Computed values

Crystal	Symmetry	System	Method	Result
PdSrO3	P63mc	-	PBEsol+DMFT	largest lasting moment of a d shell in the paramagnet 0.000 μB; largest instantaneous moment of a d shell 1.105 μB
GaWTaTi	F-43m	-	PBEsol+DMFT	largest lasting moment of a d shell in the paramagnet 0.075 μB; largest instantaneous moment of a d shell 1.589 μB; mass enhancement of the quasiparticles 1.045
PtRh	Pm-3m	-	PBEsol+DMFT	largest lasting moment of a d shell in the paramagnet 0.205 μB; largest instantaneous moment of a d shell 1.286 μB; mass enhancement of the quasiparticles 1.205
CuBa4LiC2O10	I-42m	-	PBEsol+DMFT	largest lasting moment of a d shell in the paramagnet 0.013 μB; largest instantaneous moment of a d shell 0.808 μB
NbLuS4	C2/c	-	PBEsol+DMFT	largest lasting moment of a d shell in the paramagnet 0.053 μB; largest instantaneous moment of a d shell 1.624 μB
GaNi2Ti3	P4/mmm	cell parameters taken from Sc3Ni2Ga	PBEsol+DMFT	largest lasting moment of a d shell in the paramagnet 0.504 μB; largest instantaneous moment of a d shell 1.717 μB; mass enhancement of the quasiparticles 1.511
Rh3Ca2As	R-3m	(0001) plane strained biaxially by -0.5%	PBEsol+DMFT	largest lasting moment of a d shell in the paramagnet 0.058 μB; largest instantaneous moment of a d shell 1.090 μB; mass enhancement of the quasiparticles 1.117
Ru2Nb3Hf	P4/mmm	-	PBEsol+DMFT	largest lasting moment of a d shell in the paramagnet 0.150 μB; largest instantaneous moment of a d shell 1.741 μB; mass enhancement of the quasiparticles 1.147
SnNiF6	R-3	-	PBEsol+DMFT	largest lasting moment of a d shell in the paramagnet 1.931 μB; largest instantaneous moment of a d shell 1.948 μB
NbWTiC3	P3m1	-	PBEsol+DMFT	largest lasting moment of a d shell in the paramagnet 0.066 μB; largest instantaneous moment of a d shell 1.649 μB; mass enhancement of the quasiparticles 1.040
Ti2ScB4	Immm	-	PBEsol+DMFT	largest lasting moment of a d shell in the paramagnet 0.110 μB; largest instantaneous moment of a d shell 1.561 μB; mass enhancement of the quasiparticles 1.101
ZnAuRhZr	I-4m2	-	PBEsol+DMFT	largest lasting moment of a d shell in the paramagnet 0.053 μB; largest instantaneous moment of a d shell 1.165 μB; mass enhancement of the quasiparticles 1.040